At the optB86b-vdW level, ThH2Br2 (No. 186) shows a volume of 19.4 A^3/atom.

According to r²SCAN, ScPdAs (F-43m) has an electronic contribution to the dielectric constant of 16.41.

According to r²SCAN, RaPd2Ge (No. 59) has a volume of 24.5 A^3/atom.

According to HSE06, AgCuGa2Se4 (No. 82) has a calculated minimum direct band gap of 1.32 eV, a crystal density of 5.51 g/cm^3 and a decomposition energy ΔE_d (compound minus competing phases) of 10 meV/atom.

At the HSE06 level, CaCuScS3 (No. 63) shows a calculated minimum direct band gap of 2.10 eV.

According to r²SCAN+rVV10, Y7C3OI6 (No. 51) has a calculated band gap of 0.00 eV.

At the PBEsol level, Li3AlF6 (No. 148) shows a crystal density of 2.86 g/cm^3.

At the r²SCAN+D4 level, WS2 (No. 166) shows a calculated Kane energy parameter of the lowest vertical band-to-band transition of 4.03 eV and a calculated absorption onset relative to the band gap of 0.60 eV.

At the a fit to the RPA's screening (on r²SCAN's bands) level, In3Si2H2S3 (No. 11) shows an inverse screening length μ of 1.17 Å⁻¹.

At the r²SCAN level, Hf2ON2 (No. 71) shows a volume of 13.6 A^3/atom.

According to PBEsol, BaAuPbSn (No. 63) has a volume of 29.6 A^3/atom.

According to r²SCAN, GaIBr4Cl4 (No. 5) has a V_zz(I) of 203.44 10²¹ V/m², an EFG asymmetry parameter η at I of 0.01 and a highest ¹²⁷I nuclear quadrupole resonance (NQR) frequency of 1015.3 MHz.